First-principles data

formula & space group & method & elastic stiffness constant C33 [GPa] & elastic stiffness constant C44 [GPa] & highest phonon frequency at q = 0 for the cell used in the calculation [1/cm] & ν_VRH & polycrystalline P-wave velocity [km/s] & speed of sound (shear waves, polycrystal) [km/s] \\
\hline
hexagonal Al2CuTi6 & P-62m, No. 189 & DFT-PBEsol & 198.7 & 66.92 & 378.8 & 0.288 & 6.727 & 3.672 \\